DFT results

Ag$_3$Au$_3$In$_2$ (C2, no. 5) | MACE-MPA-0 (machine-learned potential) | bulk modulus 88 GPa
Mg$_2$Sn$_2$GeO$_8$ (C2/m, no. 12) | hybrid DFT (HSE06) | computed largest energy gap near the Fermi level 4.115 eV | computed HOMO-LUMO energy gap ΔE$_{HL}$ 4.115 eV
Sc$_4$In$_2$AlN$_7$ (C2/m, no. 12), neutral nitrogen vacancy (next to 2 Al, 2 In and 2 Sc), 42-atom cell, from the pure elements | hybrid DFT (HSE06) (remark: doubtful: it includes the strain energy of another functional's geometry) | energy of formation 2.87 eV
Ta$_2$Ni$_3$PdAu$_2$ (C222, no. 21) | DFT (LDA) (remark: doubtful: it includes the strain energy of another functional's geometry) | ΔE$_f$ -0.22 eV atom⁻¹
(110) Cs$_2$CrF$_6$ surface (Fm$\bar{3}$m, no. 225), 9.4 Å film | r2SCAN+rVV10 | largest atomic spin magnetic moment 1.712 μB
Nb$_3$Au$_2$ (I4/mmm, no. 139), cobalt-for-gold substitution, 10% Co | DFT (r2SCAN) | cell parameter a 3.381 Å | length of lattice vector c 15.27 Å | average distance from the dopant site to its 14 nearest neighbors 2.981 Å | change in average atomic volume -1.274 %
YScIrZn (F-43m), (110) surface, 7.1 Å film | DFT (r2SCAN) | electron work function 3.53 eV
(100) AuAsO$_4$ surface (I$\bar{4}$, no. 82), 15.1 Å film | r2SCAN+D3(BJ) | computed E$_g$^dir 2.093 eV